Simulation summary

When an O atom (bonded to 1 Ga and 2 Zn; to 1 Ga and 3 Zn without the defect; 3.49 Å from the defect) at interstitial H (charge -1; as a hydroxyl; nearest metals Ga at 2.2 Å, Zn at 2.4 Å, In at 2.7 Å, Ga at 2.8 Å and Zn at 2.9 Å) in reduced-density amorphous InGaZnO$_{4}$ (ρ = 5.53 g cm⁻³) is calculated with DFT (r2SCAN) (remark: not checked against measurements; a learned potential made the glass; metals trap two of the electrons, and in HSE06 such forms are almost never as stable as charge +1; includes a lasting rearrangement of the glass; without the cell's charged background, about 0.2 eV higher per unit of positive charge; with the core hole its sign may differ), the initial-state O 1s binding energy relative to the average for oxygen in the defect-free film is -0.29 eV and the O 1s BE shift (initial state only, same atom, defective minus pristine) is -0.43 eV. When an O atom (bonded to 2 Ga and 1 Zn; 2.64 Å from the defect) at interstitial H (charge +1; as a hydroxyl; nearest metals Zn at 2.4 Å, Zn at 2.5 Å, Ga at 2.6 Å, Zn at 2.7 Å and In at 2.7 Å) in amorphous In-Ga-Zn-O (In:Ga:Zn = 1:3:2) is calculated with DFT (r2SCAN) (remark: not checked against measurements; a learned potential made the glass; without the cell's charged background, about 0.2 eV higher per unit of positive charge; with the core hole its sign may differ), the initial-state O 1s binding energy relative to the average for oxygen in the defect-free film is -0.07 eV and the O 1s BE shift (initial state only, same atom, defective minus pristine) is 0.20 eV. When an O atom (bonded to 1 In and 3 Zn; 3.76 Å from the defect) at an O vacancy holding two H (charge +2; as one H on metal and a hydroxyl; the missing O was bonded to 1 Ga and 2 Zn; nearest metals Ga at 1.8 Å, Zn at 1.9 Å, Zn at 2.9 Å, Ga at 3.3 Å and Zn at 3.4 Å) in amorphous In-Ga-Zn-O (In:Ga:Zn = 1:1:4) is calculated with DFT (r2SCAN) (remark: not checked against measurements; a learned potential made the glass; without the cell's charged background, about 0.2 eV higher per unit of positive charge; with the core hole its sign may differ), the initial-state O 1s binding energy relative to the average for oxygen in the defect-free film is 0.40 eV and the O 1s BE shift (initial state only, same atom, defective minus pristine) is 0.00 eV. We ran DFT (r2SCAN) on an O atom (bonded to 2 In, 1 Ga and 1 Zn; 3.96 Å from the defect) at interstitial H (charge +1; as a hydroxyl; nearest metals Zn at 2.4 Å, Zn at 2.5 Å, In at 2.8 Å, Ga at 3.0 Å and In at 3.1 Å) in amorphous In-Ga-Zn-O (In:Ga:Zn = 2:1:2) (remark: not checked against measurements; a learned potential made the glass; without the cell's charged background, about 0.2 eV higher per unit of positive charge; with the core hole its sign may differ) and found that its initial-state O 1s binding energy relative to the average for oxygen in the defect-free film is 0.43 eV and its O 1s BE shift (initial state only, same atom, defective minus pristine) is 0.19 eV.